C on N's site in a stack of amorphous HfO2 between TiN(001) electrodes with 5.2 more O per nm², in the electrode's outer plane at interface 1, at a site bonded to 1 Hf + 5 Ti, 8.6×10¹³ per cm² by DFT (PBEsol) (remark: one site in one model; not checked against measurements) => formation energy at the electrode's Fermi level (against graphite and N2 molecules) 2.21 eV
Al on Hf's site in a stack of amorphous HfO2 and amorphous SiO2 between TiN(001) electrodes with 1.7 more O per nm², 9.3 Å from the electrode's outer plane at interface 1 (with the amorphous HfO2) and 2.9 Å from the boundary between the oxides, in the amorphous HfO2, at a site bonded to 7 O, 8.6×10¹³ per cm² by LAK (remark: one site in one model; includes a wider rearrangement of the stack; not checked against measurements) => formation energy at the electrode's Fermi level (against fcc Al and hcp Hf) 0.08 eV